Simulation summary

[DFT-r2SCAN] tetragonal Pt9ZnIn2 [P4/mmm, tetragonal]: density of states at the Fermi level with spin-orbit coupling = 0.77 per eV per atom
[r2SCAN+rVV10] C4H10BrNO [P21/c]: electron effective mass in a direction tilted 5 degrees from the c axis = 0.67 m₀, me*[010] = 0.98 m₀, electron effective mass at 5° from the normal to the bc plane = 7.5 m₀